DFT results

compound; space group; method; remark; energy of mixing from LiCuGa2Se4 and LiCuGa2S4 in the I-42m structure [meV/atom]
monoclinic LiCuGa2Se3S; No. 8; TM; doubtful: it includes the strain energy of another functional's geometry; 2.376